orthorhombic In3TlFr2Cl6 (Amm2); r²SCAN; effective mass of electrons: 0.58 m₀
cubic Mo2WZr (Fm-3m); RPA@r2SCAN; ΔEf: -0.01 eV per atom